Computed values

- SiH3Cl adsorbed on Si-terminated NiSi2(111) precovered with 2.6 dmap per nm², 1.54 nm² cell, dmap: 1-dimethylamino-2-propoxide: RPBE//rev-vdW-DF2 (remark: the same calculation in rev-vdW-DF2 missed its lab check on clean surfaces; an adsorbed state may be short-lived; the clean surface's cell may differ in width) adsorption energy penalty vs. the clean surface (positive = weaker binding) 0.40 eV
- bare Ru(0001) slab, surface Ru atom (bonded to 9 Ru, and to O of the adsorbate; 0.1 Å above the adsorbate-free surface's top heavy atom) beside intact adsorbed N2O, coverage 0.99 per nm²: r²SCAN ΔSCF on r²SCAN+rVV10 geometries (remark: at best metastable, as a reacted form is lower) Ru 3d5/2 core-level binding energy (CLBE, Fermi-level reference, aligned to one measured peak) 279.83 eV, Ru 3d5/2 CLS relative to the substrate component -0.16 eV, initial-state term of ΔE_B(Ru 3d5/2) relative to the substrate line -0.06 eV, final-state contribution to the Ru 3d5/2 core-level shift relative to the substrate peak -0.10 eV
- Si4O5N2 film on the Si(001) substrate, O atom (bonded to 2 Si at 1.63 to 1.65 Å with an angle of 121°; 5.3 Å from the defect's centre; 1.9 Å into the Si from the interface) at interstitial H (charge -1; 0.7 Å into the Si from the interface) in a stack: HSE06 ΔSCF (remark: atoms' shifts narrowly missed their lab check; one small model of the interface; includes this model's interface dipole) O 1s binding energy shift relative to the average inside the defect-free amorphous Si4O5N2 -1.64 eV
- dissociation of adsorbed cyclo[C(CHCH)CHCHCHCH] into cyclo[C(CHC)CHCHCHCH]* and H* on Mo(110): harmonic transition-state theory on r²SCAN+rVV10//rev-vdW-DF2 (remark: the same calculation in rev-vdW-DF2 missed its lab check on barriers) log₁₀ of the forward rate constant k_f (s⁻¹) at 200 °C 6.6, log₁₀ of the forward rate constant k_f (s⁻¹) at 300 °C 7.8, log₁₀ of the forward rate constant k_f (s⁻¹) at 400 °C 8.6, log10 of the reverse rate coefficient in s⁻¹ per surface site at 300 °C, for unit coverages of the reacting species 4.3
- diamond-cubic Ge (Fd-3m), substitutional iridium (Ir_Ge), net spin 0 μB at charge +1 and 1 μB at charge 0: DD-r²SCAN (remark: such values missed their lab check) E(q = +1, R_eq of q = 0) − E(q = +1, R_eq of q = +1) 0.08 eV, S_HR in charge state +1, from the geometry of charge state 0 7.0, effective phonon frequency ħΩ for charge state +1 in the +1/0 configuration coordinate diagram 12 meV, E(q = 0, R_eq of q = +1) − E(q = 0, R_eq of q = 0) 0.02 eV, S_HR in charge state 0, from the geometry of charge state +1 2.1, effective phonon frequency ħΩ for charge state 0 in the +1/0 configuration coordinate diagram 11 meV
- Al(CH3)Cl* → AlCl* + CH3* on W(110): harmonic transition-state theory on r²SCAN+rVV10//rev-vdW-DF2 (remark: the same calculation in rev-vdW-DF2 missed its lab check on barriers; the barrier may be far too high, as the path may not begin at the reactant's lowest pose) log10 of the reverse rate coefficient in s⁻¹ per surface site at 300 °C, for unit coverages of the reacting species 4.1
- tetragonal rutile SnO2, boron at an interstitial site (B_i): DFT (r2SCAN) Bader charge of the B atom in charge state +3 2.41 e
- V_O defect in amorphous InGaZnO4 with a low density of 5.53 g/cm³, Fermi level at the conduction band minimum, against ½O2: DFT (r2SCAN) (remark: a learned potential made the glass; not checked against measurements) spread (σ) between samples of the formation energy at the lowest-energy site, charge state +2 0.19 eV, spread (σ) between samples of the formation energy at the lowest-energy site, charge state 0 0.21 eV